DFT results

We ran RPBE on a (1 0 0)-oriented orthorhombic ordered InP0.8As0.2 surface (space group No. 44) (4.2 Å thick layer) and found that its electron affinity is 3.2 eV. We ran r²SCAN+D4 on a (0001)-oriented corundum-type lutetium sulfide surface (6.0 Å thick layer) and found that its electron affinity is 2.8 eV. We ran GGA-PBEsol on a (11-20)-oriented trigonal Ga2NP surface (space group No. 156) (5.3 Å thick layer) and found that its electron affinity is 4.4 eV. When a (1 1 0)-oriented zincblende gallium nitride surface (space group No. 216) (4.8 Å thick layer) is calculated with DFT-LDA, the electron affinity is 4.6 eV. Measurements on GaN (P63mc) find an electron affinity of 4.1 eV. We ran PBE+D3(BJ) on a 2D sheet of monoclinic BiSb3Te6 (space group No. 6) (1L) and found that its electron affinity is 4.2 eV. When a (11-20)-oriented rhombohedral ordered GaP0.2As0.8 surface (space group No. 160) (7.9 Å thick layer) is calculated with GGA-PBEsol, the electron affinity is 4.1 eV. When a (1 1 0)-oriented cubic cadmium oxide surface (space group No. 216) (10.8 Å thick layer) is calculated with HSE06+D3(BJ), the electron affinity is 5.0 eV. We ran GGA-PBEsol on a (11-20)-oriented trigonal ordered Ga0.75Al0.25N surface (space group No. 156) (7.9 Å thick layer) and found that its electron affinity is 3.9 eV. When a 2D sheet of monoclinic ordered GeS0.5Se0.5 (space group No. 11) (2 layers thick) is calculated with DFT-LDA, the electron affinity is 3.8 eV. We ran HSE06@PBE on the (10-10) surface of wurtzite CdSe (space group P63mc) (11.2 Å film) and found that its electron affinity is 4.3 eV. In the lab, CdSe (hexagonal, P63mc) shows an electron affinity of 4.95 eV. We ran GGA-PBEsol on a (0 0 1)-oriented rocksalt sodium hydride surface (12.0 Å thick layer) and found that its electron affinity is 0.9 eV. When the (110) surface of antifluorite Na2Se (space group Fm-3m) (14.5 Å film) is calculated with DFT-LDA, the electron affinity is 2.9 eV. We ran DFT-LDA on a 2D sheet of trigonal InGaSeTe (space group No. 156) (2 layers thick) (remark: doubtful) and found that its electron affinity is 5.1 eV. When the (11-20) surface of CuPt-ordered Ga2PAs (space group R3m) (4.0 Å film) is calculated with PBE+D3, the electron affinity is 3.7 eV. When a slab cut parallel to the (100) plane of hafnium oxide (approximately 9 Å thick, with Ti on the outermost Hf sites) is calculated with HSE, the electron affinity is 3.6 eV. When the (110) surface of chalcopyrite AgInSe2 (space group I-42d) (8.6 Å film) is calculated with r²SCAN+D3(BJ)-ATM, the electron affinity is 4.4 eV.